Computed values

crystal, symmetry, case, theory, shortest N-Ag distance [Å], distance of N from the nearest ideal Ag site [Å]
silver, Fm-3m, "N at an interstitial site (Nᵢ), N at its preferred site, with 6 Ag in its coordination shell", r²SCAN, 2.20, 2.05